Simulation summary

Q: What does HSE06+D3(BJ) give for C12H6S6 [C2/c, no. 15]?
A: The electron effective mass is 1.80 m_e.

Q: What does r2SCAN+D3(BJ) give for LaH2Br [R-3m, no. 166]?
A: The electron effective mass is 2.42 m_e.

Task: estimate the TASK result for beta-acetonitrile (C2H3N) [Cmc2_1, no. 36] (at 4 GPa).
Answer: electron effective mass 1.02 m_e

Task: estimate the DFT-r2SCAN result for LaCO [C2/m] (remark: doubtful).
Answer: electron effective mass 1.47 m_e

Task: estimate the rVV10 result for C14H14Cl2N2O4Pt [C2/c, no. 15] (at 4.5 GPa).
Answer: electron effective mass 3.54 m_e

Task: estimate the vdW-DF-cx result for Ti4IrRh3As4 [P-43m, no. 215] (lattice parameters set to Hf4IrRh3As4 values).
Answer: electron effective mass 0.68 m_e

Task: estimate the rVV10 result for C2H6Cd [P21/c].
Answer: electron effective mass 0.76 m_e

Task: estimate the DFT-r2SCAN result for Ni2SiO4 [Fd-3m] (+3% biaxial strain in the (001) plane).
Answer: electron effective mass 1.44 m_e

Q: What does TASK give for TlMnF3 [Pm-3m] (+2% uniaxial strain along [001])?
A: The electron effective mass is 0.51 m_e.

Q: What does DFT-HSE06 give for Fr2NiF6 [Fm-3m, no. 225] (+1.5% (001) biaxial strain, out-of-plane dimension fixed) (remark: doubtful)?
A: The electron effective mass is 5.29 m_e.

Task: estimate the optB88-vdW result for C28H24N2O4S4 [P-1, no. 2] (at 1.5 GPa).
Answer: electron effective mass 1.81 m_e

Q: What does EV93 give for NaBSe2 [I-42d, no. 122]?
A: The electron effective mass is 0.70 m_e.